Simulation summary

PbTl$_{4}$Te$_{3}$ [I4/mcm, #140] was studied in r²SCAN+rVV10, where its density equals 9.04 g/cm³, its energy above competing phases equals -15 meV/atom and its cohesive energy equals 2.90 eV/atom. When it is measured, the density is 9.161 g/cm³ (tetragonal, calculated from measured lattice parameters, X-ray).
Within r²SCAN+rVV10, TaTl$_{3}$S$_{2}$ [R3m, #160] is found to have a density of 9.92 g/cm³, an energy above competing phases of 32 meV/atom, a cohesive energy of 4.25 eV/atom and a states at Fermi level of 0.34 per eV per atom.
VCs$_{4}$Se$_{4}$ [P4$_{2}$/nmc, #137] was studied in r2SCAN, where its density equals 4.01 g/cm³, its energy above competing phases equals -7 meV/atom and its cohesive energy equals 3.25 eV/atom.
BaCuO2(O2) [P-1] was studied in r²SCAN+U, where its density equals 4.89 g/cm³ and its energy above competing phases equals 54 meV/atom.
Within r²SCAN+U, CuTiO3 [P-1] is found to have a density of 5.04 g/cm³ and an energy above competing phases of 40 meV/atom.
TiBe$_{3}$O$_{5}$ [P2$_{1}$, #4] was studied in r2SCAN, where its density equals 3.51 g/cm³, its energy above competing phases equals 169 meV/atom and its cohesive energy equals 6.29 eV/atom.
Within r²SCAN+D4, SbSe [P$\bar{3}$m1, #164] is found to have a density of 5.90 g/cm³, an energy above competing phases of 23 meV/atom and a states at Fermi level of 0.03 per eV per atom.
TcPt2 [P-3m1] was studied in optB86b-vdW, where its density equals 18.12 g/cm³, its energy above competing phases equals 85 meV/atom and its states at Fermi level equals 1.12 per eV per atom.
ZrScN [P$\bar{6}$m2, #187] was studied in r2SCAN, where its density equals 5.22 g/cm³, its energy above competing phases equals 86 meV/atom, its cohesive energy equals 6.21 eV/atom and its states at Fermi level equals 0.31 per eV per atom.
Gd$_{2}$Ba$_{6}$Te$_{3}$O$_{18}$ [P$\bar{3}$, #147] was studied in r2SCAN, where its density equals 6.61 g/cm³, its energy above competing phases equals 18 meV/atom and its cohesive energy equals 5.29 eV/atom.
Within r²SCAN+rVV10, NiNbTe$_{2}$ [Pmna, #53] is found to have a density of 7.42 g/cm³, an energy above competing phases of -35 meV/atom, a cohesive energy of 4.67 eV/atom and a states at Fermi level of 0.49 per eV per atom.
Within r2SCAN, PbIr$_{2}$Y$_{5}$ [I4/mcm, #140] is found to have a density of 8.33 g/cm³, a cohesive energy of 5.49 eV/atom and a states at Fermi level of 0.99 per eV per atom.